Crystal & Space group & Case & Method & Remark & Result \\
\hline
(1 5 1)-oriented Eu4ZrN4 surface & C2/c & - & DFT-r2SCAN & - & surface energy 0.68 J/m2 \\
(2 0 -1)-oriented Ba3Pd2 surface & C2/m & - & DFT-r2SCAN & - & surface energy 0.36 J/m2 \\
Bi3PtGe2O11 & Pc & - & DFT-r2SCAN & - & density 9.55 g/cm³; energy above competing phases 25 meV/atom; cohesive energy 4.36 eV/atom; states at Fermi level 0.23 per eV per atom \\
SrCa6Zn8Os(CO3)16 & R-3 & - & DFT-HSE06 & - & computed band gap 2.99 eV \\
ScTiSb & I4/mmm & - & r2SCAN+rVV10 & - & volume 20.8 Å³/atom \\
(3 3 1)-oriented TlBa2TaO6 surface & Fm-3m & - & DFT-r2SCAN & may be polar & surface energy 1.13 J/m2 \\
K2CuH3 & P2_1/c & - & DFT-r2SCAN & - & density 2.17 g/cm³; cohesive energy 2.29 eV/atom \\
RaHgTe2 & I4/mcm & - & DFT-HSE06 & - & computed least direct gap 1.52 eV \\
ThPtSi & I4_1md & - & DFT-r2SCAN & - & bulk modulus 148 GPa \\
(2-1-14)-oriented NaLiZr4N6 surface & P3_112 & - & DFT-r2SCAN & - & surface energy 1.13 J/m2 \\
Rb4MgBr6 & R-3c & - & r2SCAN+rVV10 & - & volume 34.9 Å³/atom \\
(1 1 1)-oriented LiPtIn2 surface & Fm-3m & - & r2SCAN+rVV10 & - & work function 3.55 eV \\
CuRh2Se2S2 & F-43m & - & DFT-r2SCAN & - & density 6.41 g/cm³; energy above competing phases 14 meV/atom; cohesive energy 4.19 eV/atom; states at Fermi level 0.78 per eV per atom \\
(0001)-oriented FeNi5Ge3 surface & P6_3/mcm & - & DFT-r2SCAN & - & surface energy 1.38 J/m2 \\
BiSiS3 & R-3 & neutral Bi monovacancy, Bi-rich conditions & r2SCAN+rVV10 & - & defect formation energy 1.95 eV \\
Bi3HfZrTa11O36 & P1 & - & r2SCANh & - & net moment 0.00 μB/atom \\